{"compound": "LiFeMoO4Cl", "space_group": "P21/m", "system": "In substituting for Fe, 1 in 4", "method": "r2SCAN meta-GGA", "lattice parameter along the a axis [angstrom]": 5.081, "lattice parameter b [angstrom]": 6.926, "unit-cell edge length c [angstrom]": 7.027, "mean dopant-site bond length (CN = 4) [angstrom]": 2.128, "ΔV/V (per-atom volumes) [%]": 1.754}
{"compound": "monoclinic Zr3TaSe8", "space_group": "C2/m", "system": "freestanding sheet, 1 ML", "method": "rVV10", "formation energy from the elements [eV per atom]": -1.0}
{"compound": "tetragonal ZrNbSb (001) surface", "space_group": "I4/mmm", "system": "14.9 Å slab", "method": "r2SCAN meta-GGA", "density of states within about 0.2 eV of the Fermi energy [states/eV per atom]": 0.614}
{"compound": "tetragonal PtPd3Au2", "space_group": "P4/mmm", "system": "Pt_Au[0], supercell of 24 atoms", "method": "r2SCAN meta-GGA", "average outward displacement of the defect's nearest neighbors [angstrom]": -0.017, "max. displacement of host atoms [angstrom]": 0.029}